Relaxed structures from a DFT study of an adlayer of acac on Al-terminated Ni2Al3(10-11)

They can include metastable forms and reference structures, such as a clean host or a free molecule. Learned potentials proposed many of the starting structures, and made any amorphous part.

A slab (Al96C45H63Ni48O18), relaxed in rev-vdW-DF2 with the first 80 atoms held:
270
Lattice="14.4624 0 0 -5.5086 13.3723 0 0 0 27.5" pbc="T T F"
Al 3.022 0.398 6
Al 11.372 2.069 6
Al 5.26 3.741 6
Al -0.852 5.412 6
Al 7.498 7.084 6
Al 1.386 8.755 6
Al 9.737 10.427 6
Al 3.625 12.099 6
Al 5.679 1.039 6.107
Al 8.526 1.554 6.054
Al -0.432 2.711 6.107
Al 2.414 3.226 6.054
Al 7.918 4.382 6.107
Al 10.764 4.897 6.054
Al 1.806 6.054 6.107
Al 4.652 6.569 6.054
Al 10.156 7.725 6.107
Al -1.46 8.24 6.054
Al 4.044 9.397 6.107
Al 6.891 9.912 6.054
Al -2.068 11.068 6.107
Al 0.779 11.583 6.054
Al 6.283 12.74 6.107
Al -5.333 13.255 6.054
Ni 1.365 1.507 7.418
Ni 9.716 3.178 7.418
Ni 3.604 4.85 7.418
Ni -2.508 6.521 7.418
Ni 5.842 8.193 7.418
Ni -0.27 9.864 7.418
Ni 8.081 11.536 7.418
Ni 1.969 13.207 7.418
Ni 10.133 0.478 7.528
Ni 4.022 2.149 7.528
Ni 12.372 3.821 7.528
Ni 6.26 5.492 7.528
Ni 0.148 7.164 7.528
Ni 8.498 8.835 7.528
Ni 2.386 10.507 7.528
Ni -3.725 12.178 7.528
Al 5.819 0.945 8.839
Al -0.292 2.617 8.839
Al 8.058 4.288 8.839
Al 1.946 5.96 8.839
Al 10.296 7.631 8.839
Al 4.184 9.303 8.839
Al -1.928 10.974 8.839
Al 6.423 12.646 8.839
Al 2.973 0.43 8.892
Al 8.477 1.587 8.946
Al 11.324 2.102 8.892
Al 2.365 3.258 8.946
Al 5.212 3.773 8.892
Al 10.716 4.929 8.946
Al -0.9 5.445 8.892
Al 4.604 6.601 8.946
Al 7.45 7.116 8.892
Al -1.508 8.273 8.946
Al 1.338 8.788 8.892
Al 6.843 9.944 8.946
Al 9.689 10.459 8.892
Al 0.73 11.616 8.946
Al 3.577 12.131 8.892
Al -5.381 13.287 8.946
Ni 10.275 0.383 10.257
Ni 4.163 2.054 10.257
Ni 12.514 3.726 10.257
Ni 6.402 5.397 10.257
Ni 0.29 7.069 10.257
Ni 8.64 8.74 10.257
Ni 2.529 10.412 10.257
Ni -3.583 12.083 10.257
Ni 12.932 1.025 10.366
Ni 6.82 2.696 10.366
Ni 0.708 4.368 10.366
Ni 9.058 6.04 10.366
Ni 2.946 7.711 10.366
Ni -3.166 9.383 10.366
Ni 5.185 11.054 10.366
Ni -0.927 12.726 10.366
Al 10.849 4.853 11.643
Al 6.962 9.88 11.634
Al 2.888 0.491 11.714
Al 8.627 1.506 11.66
Al 2.486 3.161 11.698
Al 5.104 3.804 11.669
Al 8.006 4.32 11.705
Al -0.975 5.495 11.697
Al 4.72 6.494 11.728
Al 7.359 7.192 11.662
Al 10.274 7.69 11.737
Al -1.375 8.191 11.69
Al 1.261 8.844 11.697
Al 9.622 10.503 11.716
Al 0.843 11.554 11.679
Al 3.494 12.123 11.719
Al -5.294 13.203 11.661
Al 5.742 1.02 11.814
Al 11.303 2.157 11.786
Al -0.383 2.68 11.805
Al 1.912 6.005 11.769
Al 4.084 9.332 11.809
Al -1.995 11.012 11.778
Al 6.322 12.708 11.866
Ni 9.636 3.256 13.121
Ni 0.922 4.307 13.109
Ni 9.182 5.995 13.071
Ni 5.406 10.88 13.129
Ni 13.113 0.9 13.238
Ni 1.197 1.576 13.234
Ni 7.026 2.615 13.216
Ni -0.783 12.662 13.214
Ni 1.942 13.331 13.204
Ni 3.512 4.915 13.314
Ni -2.606 6.625 13.263
Ni 3.084 7.545 13.252
Ni 5.649 8.228 13.305
Ni -2.95 9.237 13.257
Ni -0.412 9.913 13.253
Ni 7.961 11.542 13.335
Al 5.504 4.127 14.177
Al 7.273 6.839 14.22
Al 4.076 12.65 14.153
Al 2.974 0.371 14.33
Al -0.793 5.441 14.275
Al 1.337 8.708 14.271
Al 9.84 10.434 14.315
Al 11.253 1.698 14.422
Al 10.818 4.834 14.395
Al 7.305 9.498 14.383
Al 0.917 11.577 14.437
Al -5.116 13.047 14.458
Al 2.436 3.182 14.618
Al 8.103 4.399 14.551
Al 10.025 7.719 14.625
Al 8.667 1.662 14.69
Al -1.321 8.103 14.727
Al -1.98 11.064 14.725
Al 5.977 0.997 14.809
Al 4.613 6.558 14.846
Al 4.19 9.48 14.792
Al 1.794 5.991 14.876
Al -0.352 2.391 14.957
O 2.445 10.063 15.008
O -1.357 3.917 15.16
Al 6.57 11.977 15.409
O 3.233 1.767 15.511
O 4.692 11.972 15.781
C 11.811 4.003 15.914
C 4.586 1.814 16.056
H 5.99 3.511 16.076
O 6.869 10.204 16.085
C 1.774 10.865 16.089
O 2.042 4.238 16.154
O 8.727 5.075 16.176
O -4.956 13.312 16.208
C 11.388 2.573 16.316
H 4.272 4.018 16.271
O 6.917 0.781 16.462
O 9.001 2.372 16.461
C 4.991 3.22 16.48
O 10.153 7.56 16.48
O -1.63 11.035 16.532
O 1.638 6.891 16.582
O -1.478 7.974 16.56
O 4.275 9.23 16.599
H 0.322 9.326 16.553
H -1.997 5.868 16.7
O 4.559 6.206 16.688
H 8.011 8.014 16.823
C 2.587 11.782 16.848
C 3.809 12.312 16.809
O -0.19 2.353 16.876
H 6.29 7.771 16.858
H 12.144 2.186 17.015
C 10.119 2.568 17.031
C 1.142 9.882 17.02
C 12.128 4.893 17.072
O 6.916 12.64 17.113
H -3.71 11.226 17.201
C 4.775 1.008 17.289
H 1.906 9.166 17.322
C 6.936 9.726 17.338
C 7.107 8.271 17.393
H 9.037 10.946 17.358
C -4.863 12.982 17.441
C 6.077 0.735 17.518
H 2.317 2.015 17.548
C 2.006 4.139 17.471
C 8.553 5.195 17.456
H 10.643 0.423 17.556
H 5.193 3.244 17.557
H 7.503 3.346 17.746
H -1.534 4.465 17.691
H 11.242 5.082 17.686
C 9.821 7.339 17.709
C -4.6 11.557 17.747
H 2 12.139 17.687
H 6.54 4.829 17.761
C 1.538 6.539 17.831
C -1.546 8.235 17.824
C -1.664 10.777 17.803
C 4.211 13.293 17.844
H 8.91 0.64 17.948
C 4.309 9.062 17.89
H 0.751 10.385 17.914
C 4.541 6.539 17.956
H 4.064 1.036 18.108
C -0.1 1.849 18.067
C 7.486 4.385 18.097
C 2.462 2.905 18.159
C 9.203 6.175 18.201
C 1.636 5.213 18.256
H 10.631 9.227 18.338
C 6.888 12.001 18.274
C 0.405 0.59 18.399
H 3.53 2.977 18.394
H 7.167 7.881 18.413
C -1.606 9.511 18.384
C 6.931 10.614 18.4
H -2.36 12.727 18.404
C 10.117 2.745 18.534
C 4.473 7.814 18.487
H -0.859 6.316 18.564
H 4.616 4.464 18.67
H 0.582 8.282 18.735
C 9.953 8.459 18.702
H 4.615 11.054 18.662
H 10.41 3.77 18.8
H -2.572 6.618 18.836
C -1.585 7.096 18.818
H -4.495 11.366 18.822
C -1.734 11.914 18.782
H 4.372 12.842 18.835
C 6.614 0.626 18.925
C 1.371 7.553 18.934
H 8.967 8.924 18.86
C 4.024 10.166 18.875
H 2.963 10.459 18.862
H -0.729 12.323 18.945
H 10.864 2.077 18.982
H 9.141 2.526 18.979
C 4.634 5.484 19.045
H 7.284 1.48 19.124
H 1.956 2.797 19.125
H -0.194 3.739 19.112
H 2.3 8.117 19.075
C -0.577 2.714 19.211
H 12.789 2.791 19.199
H 7.525 4.43 19.193
H 1.682 13.091 19.163
H 12.285 0.504 19.344
H 1.598 5.035 19.33
H 8.987 6.179 19.272
H 6.937 10.193 19.407
H 0.496 0.331 19.452
H -1.649 9.521 19.474
H 5.782 0.704 19.639
H 5.563 5.626 19.62
H 4.496 7.832 19.578
C 6.82 12.804 19.55
H 10.3 8.094 19.679
H -2.127 11.566 19.749
H 3.801 5.605 19.75
H -1.373 7.469 19.828
H 1.142 7.033 19.873
H 4.274 9.817 19.887
H 5.933 12.523 20.143
H -0.274 2.295 20.181
H 7.697 12.609 20.188
